Simulation summary

Rh on graphene (one adsorbed atom) by r2SCAN+rVV10 -> d_min(adatom–C) at the saddle point of the lowest-energy hopping path 2.11 Å, vertical distance above the clean surface's outermost atom at the saddle of the minimum-barrier hop 2.12 Å, Bader charge at the saddle point for the most favorable hop 0.27 e, magnitude of the adatom's Hirshfeld magnetic moment (spin only) at the easiest hop's transition state 0.95 Bohr magnetons
a single Mo adatom on Rh(111) with a quarter monolayer of C by DFT (PBEsol) (remark: the added element's arrangement is assumed) -> d_min(adatom–C) at the saddle point of the lowest-energy hopping path 2.10 Å, vertical distance above the clean surface's outermost atom at the saddle of the minimum-barrier hop 0.82 Å, Bader charge at the saddle point for the most favorable hop 1.05 e, magnitude of the adatom's Hirshfeld magnetic moment (spin only) at the easiest hop's transition state 0.00 Bohr magnetons